Crystal & Space group & System & Method & Remark & Energy of substitution [eV] \\
\hline
Zr$_{2}$V$_{3}$Cr & R$\bar{3}$m, No. 166 & Ta substitutional on Zr, substitution level 1/8 & vdW-DF2 & doubtful: it includes the strain energy of another functional's geometry & -0.23 \\
ThPdPb & F$\bar{4}$3m, No. 216 & Pt substitutional on Pd, substitution level 1/8 & DFT-r2SCAN & - & -0.65 \\
PdAu3Ag5Sn3 & P3m1 & Pt substituting for Pd, 1 in 4 & r²SCAN+SOC & doubtful: it includes the strain energy of another functional's geometry & 0.23 \\
Nb$_{4}$InC$_{2}$P & P$\bar{6}$m2, No. 187 & Cl substitutional on P, substitution level 1/4 & DFT-PBEsol & - & 1.40 \\